InSiSe3 (#162)
functional: r2SCAN
E_b (hydrogenic donor): 19.8 meV
donor Bohr radius: 32.2 angstrom
static relative permittivity ε_r screening a point charge: 11.5

MoRhP (Pnma), compare: mixture
functional: PBEsol
volume calculated with the PBEsol functional: 13.33 Å³ per atom
PBEsol formation energy: -0.697 eV atom⁻¹

LaPd12 (#139)
functional: r2SCAN
atomic volume: 16.6 Å³ per atom

Sc3Rh4Ga (#166)
functional: r2SCAN
calculated density: 8.17 g/cm^3
ΔE vs. competing phases: 20 meV atom⁻¹
cohesive energy (E_coh): 5.62 eV atom⁻¹
DOS(E_F): 0.17 per eV per atom